DFT results

Compound  Symmetry  System  Theory  Remark  Result
O vacancy in amorphous In–Ga–Zn–O with a cation ratio In:Ga:Zn of 1:3:2  -  simulation cell of 168 atoms, sample ID 1  r2SCAN  a learned potential made the glass; not checked against measurements; the RPA puts such levels lower in energy; corrected for the glass's own relaxation  E_CBM − ε(+2/0), each charge state in its own ground-state site -0.27 eV
an O vacancy in amorphous In-Zn oxide (In:Zn = 1:3)  -  mean over samples  DD-PBE0  a learned potential made the glass; not checked against measurements; some of its traps are shallow in r2SCAN, and may ionise in a larger cell  E_CBM − ε(+2/0), each charge state in its own ground-state site -0.08 eV
A-type La2O3  -  cerium atom occupying a lanthanum lattice site  HSE06  less sure for a partly filled d or f shell; r2SCAN misplaces the host's 4f levels; the host's gap may be too narrow; not checked against measurements  (1−/0) acceptor level below the conduction band 0.18 eV
H interstitial in amorphous In-Sn-O (In:Sn = 9:1)  -  simulation cell of 153 atoms, sample ID 3  HISS  a learned potential made the glass; not checked against measurements  (+1/-1) CTL below the CBM (minimum-energy site for each charge, hydridic H only at -1) -0.97 eV; E_CBM − ε(+1/-1), each charge state in its own ground-state site -0.79 eV
Sb on B's site beside an adatom of H in free-standing monolayer h-BN  -  -  dielectric-dependent range-separated hybrid r2SCAN  the conduction band edge is a weakly bound state; such values missed their lab check  (0/1+) donor level below the conduction band 4.96 eV; (1−/0) acceptor level below the conduction band 1.99 eV
interstitial oxygen in amorphous indium gallium zinc oxide (In:Ga:Zn = 2:1:3)  -  at a site where it rests at charge 0 as a peroxide ion, with O bonded to Zn at 2.01 Å, Ga at 2.13 Å, Zn at 2.39 Å, and O bonded to Zn at 1.98 Å, Zn at 2.09 Å, In at 2.50 Å  HSE06  a learned potential made the glass; not checked against measurements, and a related check on crystals missed; a single hole may be bound too weakly; one site in one model; includes a lasting rearrangement of the glass  (2−/1−) double acceptor level below the conduction band 0.72 eV; (2−/1−) double acceptor level above the valence band 1.39 eV
CuAu-ordered AlGaAs2  P-4m2, tetragonal  iridium atom occupying an aluminum lattice site, atomically ordered alloy  DD-RSH-CAM  spin-orbit coupling matters here, and is left out; less sure for a partly filled d or f shell; a charge may not be stable  (2−/1−) double acceptor level below the conduction band 0.09 eV
O interstitial in amorphous Ga-Zn-O (Ga:Zn = 1:2)  -  site that relaxes to a peroxide ion in charge state 0, with one O bonded to two Ga at 1.94 and 1.94 Å and the second O to two Zn at 2.05 and 2.06 Å  HISS  a learned potential made the glass; not checked against measurements, and a related check on crystals missed; one site in one model; a lower form exists; includes a lasting rearrangement of the glass  (2−/0) transition level below the conduction band 1.88 eV; (2−/0) transition level above the valence band 1.82 eV
self-trapped holes (a peroxide at charge +2) in amorphous Ga-Zn oxide (Ga:Zn = 1:1)  -  on atoms within a few Å of an O site at the top of the valence band, originally bonded to Ga at 1.99 Å, Zn at 2.00 Å, Zn at 2.04 Å, Ga at 2.05 Å  r2SCAN  a learned potential made the glass; not checked against measurements, and a related check on crystals missed; one site in one model; the holes would rather be in the valence band  (0/2+) transition level below the conduction band 1.72 eV; (0/2+) transition level above the valence band -0.11 eV
Cl_O in a-InGaZnO4 (cooling rate 270 K/ps)  -  site: O, original bonds: O–Ga 1.82 Å, O–Ga 1.84 Å, O–In 2.31 Å  HSE06 (relaxed in HSE06)  a learned potential made the glass; not checked against measurements; one site in one model; one of its charges may have a lower form; may include the glass's own relaxation; includes a lasting rearrangement of the glass  (1−/1+) transition level below the conduction band -0.26 eV
O interstitial in amorphous In-Zn-O (In:Zn = 5:1)  -  site whose relaxed q = 0 state is a peroxy group, bonds in Å: first O to Zn 1.95 and In 2.36, second O to Zn 2.12 and In 2.15  HSE06  a learned potential made the glass; not checked against measurements, and a related check on crystals missed; a single hole may be bound too weakly; one site in one model; includes a lasting rearrangement of the glass  (1−/0) acceptor level below the conduction band -0.11 eV; (1−/0) acceptor level above the valence band 2.02 eV
Cl occupying the oxygen site in amorphous 3:1:1 In-Ga-Zn oxide  -  first shell of the O site before the defect is introduced: Ga at 1.83 Å, In at 2.07 and 2.20 Å  r2SCAN  a learned potential made the glass; not checked against measurements; one site in one model; one of its charges may have a lower form; includes a lasting rearrangement of the glass; in a larger cell the conduction band may take its electrons  (1−/1+) transition level below the conduction band -1.51 eV
an O vacancy holding two H in amorphous In-Ga oxide (In:Ga = 1:5)  -  mean over sites  DD-PBE0  a learned potential made the glass; not checked against measurements  depth of the ε(+2/0) transition level below the CBM, after any downhill hop at each charge 0.44 eV
GeSi3  P-4m2  Sr on Si's site, an ordered alloy, on the 2g site with 2 Si + 2 Ge neighbours at a mean 2.38 Å  DD-RSH-CAM  may be too deep; a charge may not be stable; this method missed its lab check  (1−/0) acceptor level below the conduction band 0.23 eV
interstitial H in amorphous In-Nb oxide (In:Nb = 5:1)  -  mean over sites  HISS  a learned potential made the glass; not checked against measurements; single trapped electrons weren't searched, and may be lower in hybrids; some of its traps are shallow in r2SCAN, and may ionise in a larger cell  (1−/1+) transition level below the conduction band -0.20 eV; depth of the ε(+1/-1) transition level below the CBM, after any downhill hop at each charge -0.16 eV
ScAl7N8  Cm  interstitial Ti, an ordered alloy  HSE06  a lower state may be missing; less sure for a partly filled d or f shell; a charge may not be stable; the host's gap may be too narrow; this method missed its lab check  (3−/0) transition level below the conduction band 0.22 eV
H interstitial in amorphous Sn-Zn-O (Sn:Zn = 1:2)  -  simulation cell of 154 atoms, sample ID 6  HSE06  a learned potential made the glass; not checked against measurements; the RPA puts such levels lower in energy  (+1/-1) CTL below the CBM (minimum-energy site for each charge, hydridic H only at -1) -0.75 eV; E_CBM − ε(+1/-1), each charge state in its own ground-state site -0.52 eV
F occupying the oxygen site in amorphous 5:1:6 In-Ga-Zn oxide  -  first shell of the O site before the defect is introduced: Ga at 1.84 Å, In at 2.06 and 2.16 Å  HSE06 (relaxed in HSE06)  a learned potential made the glass; not checked against measurements; one site in one model; one of its charges may have a lower form; includes a lasting rearrangement of the glass  (1−/1+) transition level below the conduction band -0.90 eV
hydrogen-occupied oxygen vacancy (one H) in a-In-Sn-Zn-O, metal atomic ratio In:Sn:Zn = 4:1:1  -  mean across sites  HSE06 (relaxed in HSE06)  a learned potential made the glass; not checked against measurements; the RPA puts such levels lower in energy; some of its traps are shallow in r2SCAN, and may ionise in a larger cell; leaves out sites that trap nothing; at some sites another trap is over 1 eV lower  (1−/1+) transition level below the conduction band -1.04 eV
H interstitial in amorphous In-Hf-O (In:Hf = 5:1)  -  simulation cell of 155 atoms, sample ID 6  r2SCAN  a learned potential made the glass; not checked against measurements; the RPA puts such levels lower in energy  (+1/-1) CTL below the CBM (minimum-energy site for each charge, hydridic H only at -1) -1.24 eV
N on O's site in amorphous In-Ga-Zn oxide (In:Ga:Zn = 4:1:1)  -  at an O site originally bonded to In at 2.04 Å, In at 2.09 Å, In at 2.12 Å  r2SCAN  a learned potential made the glass; not checked against measurements, and a related check on crystals missed; a single hole may be bound too weakly; one site in one model  (0/1+) donor level below the conduction band 0.12 eV; (0/1+) donor level above the valence band 1.14 eV
interstitial H in amorphous In2O3 (in cells of 150 atoms)  -  mean across sites  HSE06  a learned potential made the glass; not checked against measurements; the RPA puts such levels lower in energy  Ec − E(+1/-1) (q = -1: hydride only) -1.56 eV
nitrogen incorporated in place of oxygen in an amorphous Ga-Zn-O network (Ga-to-Zn ratio of 2 to 1)  -  mean across sites  DD-PBE0  a learned potential made the glass; not checked against measurements, and a related check on crystals missed  (1−/1+) transition level below the conduction band 2.01 eV; (1−/1+) transition level above the valence band 2.42 eV
tetragonal PbTiO3  P4mm  As on Pb's site  HSE06  the host's gap is unsure; this method missed its lab check  (0/1+) donor level below the conduction band 0.34 eV
interstitial oxygen in amorphous indium gallium zinc oxide (In:Ga:Zn = 10:1:1)  -  where at net charge 0 the defect is a peroxide dumbbell, its two O ends bound to In at 2.17/2.21 Å and 2.16/2.24 Å respectively  r2SCAN  a learned potential made the glass; not checked against measurements, and a related check on crystals missed; a single hole may be bound too weakly; one site in one model  (2−/1−) double acceptor level below the conduction band 0.52 eV; (2−/1−) double acceptor level above the valence band 0.52 eV
an O vacancy in amorphous In-Sc oxide (In:Sc = 5:1)  -  mean over 5 sites with 3 In + 1 Sc around the O site  HSE06  a learned potential made the glass; not checked against measurements; the RPA puts such levels lower in energy; leaves out sites that trap nothing; at some sites another trap is over 1 eV lower  depth of the ε(+2/0) transition level below the CBM, after any downhill hop at each charge -0.76 eV
interstitial H in amorphous In-Si oxide (In:Si = 5:1)  -  mean over sites  DD-PBE0  a learned potential made the glass; not checked against measurements  Ec − E(+1/-1) (q = -1: hydride only) -0.69 eV
interstitial O in amorphous In-Ga oxide (In:Ga = 2:1)  -  at a site where it rests at charge 0 as a peroxide ion, with O bonded to Ga at 2.07 Å, In at 2.31 Å, In at 2.55 Å, and O bonded to In at 2.14 Å, In at 2.19 Å  HSE06  a learned potential made the glass; not checked against measurements, and a related check on crystals missed; the RPA puts such levels lower in energy; one site in one model  (2−/0) transition level below the conduction band 0.79 eV
O interstitial in amorphous In-Zn-O (In:Zn = 2:1)  -  site whose relaxed geometry at charge 0 is a peroxide anion, cation neighbors In at 2.11 and 2.23 Å for one O, Zn at 1.97 Å and In at 2.20 Å for its partner  HSE06  a learned potential made the glass; not checked against measurements, and a related check on crystals missed; a single hole may be bound too weakly; one site in one model; includes a lasting rearrangement of the glass  (1−/0) acceptor level below the conduction band 0.46 eV; (2−/1−) double acceptor level below the conduction band 1.02 eV; (1−/0) acceptor level above the valence band 1.50 eV; (2−/1−) double acceptor level above the valence band 0.95 eV
rhombohedral MoS2  -  chromium atom occupying a molybdenum lattice site  DD-RSH-CAM  less sure for a partly filled d or f shell; a charge may not be stable; this method missed its lab check  (2−/1−) double acceptor level below the conduction band 0.15 eV
O interstitial in amorphous In-Zn-O (In:Zn = 1:5)  -  site that relaxes to a peroxide ion in charge state 0, with one O bonded to two In at 2.16 and 2.21 Å and the second O to two Zn at 1.97 and 2.00 Å  HSE06  a learned potential made the glass; not checked against measurements, and a related check on crystals missed; the RPA puts such levels lower in energy; one site in one model; includes a lasting rearrangement of the glass  (2−/0) transition level below the conduction band 0.90 eV
α-GeSe  Pnma, orthorhombic  nitrogen in an interstitial position  DD-RSH-CAM  a charge may not be stable; a lower state may be missing; this method missed its lab check  (3−/1−) transition level below the conduction band 0.09 eV